DFT results

| formula | symmetry | method | remark | result |
|---|---|---|---|---|
| Br$_2$CdFRb | P2$_1$/m, monoclinic | r2SCAN+rVV10 shifted to the HSE06 gap | - | RI (long-wavelength limit) 1.78; electronic part of the relative permittivity (ε$_{el}$) 3.17; refractive index at 589 nm 1.82; birefringence Δn at long wavelengths 0.077; birefringence at 589 nm 0.088; Abbe number (ν$_d$) 30 |
| Mg$_2$O$_3$V | P$\bar{3}$m1, trigonal | r2SCAN+U | - | electron mass m* in the basal (ab) plane 0.40 m_e; electron m* (∥ c) 0.40 m_e |
| BrFHRb | Cm, monoclinic | r²SCAN | - | r2SCAN E$_g$ w/o SOC 5.30 eV |
| Co$_2$Cu$_4$La$_3$ | C2/m, monoclinic | r²SCAN | - | per-atom electron population of the occupied La(5d) states 2.4; centre of gravity of the occupied La 5d states with respect to the Fermi energy -2.17 eV; per-atom electron population of the occupied La(4f) states 0.2; centre of gravity of the occupied La 4f states with respect to the Fermi energy -1.71 eV; per-atom electron population of the occupied Co(3d) states 7.9; centre of gravity of the occupied Co 3d states with respect to the Fermi energy -1.79 eV |
| Sb$_2$Sn$_2$Te$_5$ | P$\bar{3}$m1, trigonal | r2SCAN+rVV10 | - | R at λ = 450 nm 71 %; R at λ = 550 nm 67 %; R at λ = 633 nm 67 %; R at λ = 650 nm 67 % |
| HfZr2As2 | P4/mbm | r²SCAN | - | mean atomic volume 19.2 A^3/atom |
| Ba$_2$N$_2$Te | C2/m, monoclinic | r2SCAN+rVV10 shifted to the HSE06 gap | - | RI (long-wavelength limit) 2.70; electronic part of the relative permittivity (ε$_{el}$) 7.27; refractive index at 589 nm 2.58; birefringence Δn at long wavelengths 0.781; birefringence at 589 nm 0.083; photon energy at which the direct absorption coefficient reaches 1 μm⁻¹ 1.48 eV |
| In$_2$SnSr$_8$ | C2/m, monoclinic | r²SCAN | - | volume scaling exponent of the magnetic moment 0.83; bulk modulus 19.4 GPa |
| LaRuBN | P4/nmm | r²SCAN | - | absolute value of the nuclear quadrupole coupling constant of ruthenium 102 MHz; highest zero-field quadrupole resonance frequency of the Ru nuclei 30.5 MHz; main component V$_{zz}$ of the EFG tensor at B -1.35 ×10²¹ V/m²; B-site field-gradient asymmetry parameter 0.00; absolute value of the nuclear quadrupole coupling constant of boron 1.33 MHz; highest zero-field quadrupole resonance frequency of the B nuclei 0.663 MHz |
| BaCo10As6 | Pnma | r²SCAN | - | minimum cobalt–arsenic bond distance d$_{min}$ 2.23 Å; minimum barium–arsenic bond distance d$_{min}$ 3.25 Å |
| F$_3$FeTl | Cmmm, orthorhombic | r2SCAN+U | elastically unstable | C11 128 GPa; C12 66.1 GPa; C13 52.8 GPa; C22 131 GPa; C23 54.3 GPa; C33 126 GPa |
| Bi12O16F5 | P-1 | r²SCAN | - | mean atomic volume 15.9 A^3/atom |
| C$_8$H$_{18}$Cl$_2$N$_2$PtS$_2$ | P$\bar{1}$, triclinic | r2SCAN+rVV10 | - | average Bader volume per N atom 13.2 Å^3; average Bader volume per H atom 6.1 Å^3; average Bader volume per Pt atom 19.9 Å^3; average Bader volume per C atom 9.4 Å^3; average Bader volume per S atom 25.7 Å^3; average Bader volume per Cl atom 30.5 Å^3 |
| Ag$_3$BaY$_2$ | P4/mmm, tetragonal | r²SCAN | - | main component V$_{zz}$ of the EFG tensor at Ba -12.5 ×10²¹ V/m²; Ba-site field-gradient asymmetry parameter 0.00; absolute value of the nuclear quadrupole coupling constant of barium 71.6 MHz; highest zero-field quadrupole resonance frequency of the Ba nuclei 35.8 MHz; main component V$_{zz}$ of the EFG tensor at Y 3.19 ×10²¹ V/m²; Y-site field-gradient asymmetry parameter 0.00 |
| AlCu$_2$MnSe$_4$ | I$\bar{4}$2m, tetragonal | HSE | - | theoretical energy gap 0.00 eV |
| F$_3$InSn | Cmcm, orthorhombic | r2SCAN+rVV10 | - | heat of formation -2.17 eV atom⁻¹ |